Calculated properties

| Compound | Symmetry | System | Theory | Remark | net spin magnetic moment per cell [Bohr magnetons] | Largest local magnetic moment (spin contribution) [Bohr magnetons] |
|---|---|---|---|---|---|---|
| monoclinic Ga4Al4N7P | Cm, monoclinic | neutral N monovacancy (V_N) (site 7 of 7), supercell size: 32 atoms | PBEsol | doubtful | 0.498 | 0.028 |